formula & symmetry & system & method & remark & result & experimental value \\
\hline
SrGaSi & I41md & neutral Sr vacancy, 30-atom cell, from the pure elements & r2SCAN & - & formation energy 3.19 eV & - \\
trigonal Cd2HgSeTe2 & P3m1 & neutral Hg vacancy (V_Hg) (site 1 of 2), 36-atom cell & r²SCAN0 & doubtful & total magnetic moment per cell 0.000 Bohr magnetons & - \\
orthorhombic La2Pt2SiGe3 & Amm2 & - & rev-vdW-DF2 & doubtful: it includes the strain energy of another functional's geometry & alloy formation enthalpy from the Cmcm parent compounds LaPtGe2 and LaPtSi2 24.32 meV per atom & - \\
tetragonal CsNi2F6 & I41/amd & neutral Cs vacancy (V_Cs), 36-atom cell & HSE06 & doubtful: the cells may be in different spin or electronic states, so their differences needn't come from the stated change & density of states within about 0.4 eV of the Fermi energy 0.060 states/eV per atom; largest single-site spin moment (m_max) 1.556 Bohr magnetons & - \\
trigonal K2Mg2Si2O7 & P-31m & neutral Si vacancy (V_Si), 39-atom cell & PBEsol+D3(BJ) & - & total magnetic moment per cell 4 Bohr magnetons; largest single-site spin moment (m_max) 0.957 Bohr magnetons & - \\
monoclinic InGaSe3 & P21/m & sheet, 3 layers & rVV10 & - & energy of cleavage 0.08 J m⁻² & - \\
HoVO4 & I41/amd & - & PBEsol & - & largest single-site spin moment (m_max) 3.873 Bohr magnetons & - \\
Al3AsSb2 & I-4m2 & (100) surface, 8.5 Å film & HSE06 & - & electron affinity 4.00 eV & - \\
monoclinic Zr5TaSb2 & C2/c & Pb dopant on a Sb site (Pb_Sb), 1 in 8 & HSE06 & - & substitution energy E_sub 1.34 eV & - \\
monoclinic Sn3Ge2Se10 & C2/m & - & HSE12 & - & calculated min. direct gap 1.089 eV & - \\
Fe4Ir & - & (110) film, about 9 Å thick ({310} on the underlying cubic axes) & GAM & - & magnetization M 2.53 μ_B/atom & - \\
(010) monoclinic Pd5Au2Zn2 surface & C2/m & 7.9 Å film & r²SCAN+SOC & - & electron work function 4.89 eV & - \\
rhombohedral In3Te4 & R-3m & - & r²SCAN+rVV10 & - & cell length a 4.271 Å; lattice constant c 41.21 Å & a = 4.27, c = 40.9 Å (hR7) \\
K2MnCl4Br2 & I4/mmm & (101) surface, 5.7 Å film & PBEsol & - & IP 6.36 eV & - \\
Ni2CuAl3 & P4/mmm & - & SevenNet-l3i5 (machine-learned potential) & - & V/N 12.5 A^3/atom & - \\
triclinic Cd3Hg3S5Se & P1 & neutral Cd vacancy (V_Cd) (site 2 of 3), 36-atom cell, from the pure elements & WC & doubtful: it includes the strain energy of another functional's geometry & formation energy 3.30 eV & - \\
Na2CdGeO4 & I-4 & - & LDA & - & electron effective mass 0.35 m₀ & - \\
orthorhombic SnSi3 & Pmmn & - & sX-LDA & - & calculated largest gap near EF 0.510 eV; calculated energy separation between the highest filled and lowest empty states 0.510 eV & - \\
monoclinic Fe16IrAu & C2/m & - & r2SCAN & - & magnetization M 2.43 μ_B/atom & - \\
K2CuO2 & I4/mmm & (100) surface, 7.7 Å film & r2SCAN & - & electron spin polarization in an energy window around EF -99.85 %; largest single-site spin moment (m_max) 0.540 Bohr magnetons & - \\
Ga2GeTe & I-42d & (110) surface, 12.6 Å film & r²SCAN+rVV10 & - & IP 4.82 eV & - \\
L12-ordered Fe3Pt & - & - & PBEsol+DMFT & - & largest long-lived d-shell local moment in the paramagnetic state 2.265 Bohr magnetons; instantaneous d-shell moment (maximum over sites) 2.638 Bohr magnetons & - \\
cubic RhCuAl2 & Fm-3m & Si dopant on an Al site (Si_Al), 1 in 16 & LDA & doubtful: it includes the strain energy of another functional's geometry & substitution energy E_sub 0.62 eV & - \\
tetragonal ZrNi2Si2 & I4/mmm & Co dopant on a Si site (Co_Si), 1 in 10 & r2SCAN & - & substitution energy E_sub 2.38 eV & - \\
triclinic LuWO4Cl & P-1 & neutral O vacancy (V_O) (site 1 of 4), 28-atom cell & HSE06 & - & calculated energy separation between the highest filled and lowest empty states 2.487 eV & - \\
Cu3Zn & C2/m & neutral Cu vacancy (site 3 of 3), 32-atom cell, Zn-rich & vdW-DF-C09 & doubtful: it includes the strain energy of another functional's geometry & formation energy 1.29 eV & - \\
tetragonal V8Zn & I4/mmm & neutral B interstitial defect (B_i), 27-atom cell, Zn-rich & LDA & doubtful: it includes the strain energy of another functional's geometry & formation energy 0.51 eV & - \\
orthorhombic LaSc2BiO6 & Pmm2 & Sb dopant on a Bi site (Sb_Bi), 1 in 4 & PBEsol & - & calculated largest gap near EF 3.035 eV; calculated energy separation between the highest filled and lowest empty states 3.035 eV & - \\
triclinic MgNb4O10 & P1 & Ti dopant on a Nb site (Ti_Nb) (site 4 of 4), 1 in 8 & r²SCAN-L & doubtful: it includes the strain energy of another functional's geometry & substitution energy E_sub -1.16 eV & - \\
(100) orthorhombic In5As4Sb surface & Imm2 & 8.7 Å film & HISS+SOC & - & calculated min. direct gap 1.587 eV & - \\
(10-10) trigonal Sr2CaO3 surface & P-3m1 & 6.1 Å film & HSE06 & - & average nearest-neighbour interatomic distance 2.245 Å; film thickness (nucleus to nucleus) 4.620 Å; shortest nearest-neighbor distance 2.141 Å & - \\
orthorhombic Rb2PtC4N4 & Imma & As dopant on a N site (As_N) (2-fold site), 1 in 16 & PBEsol & - & average nearest-neighbor distance at the doped site 1.682 Å; relative change in mean atomic volume 10.49 % & - \\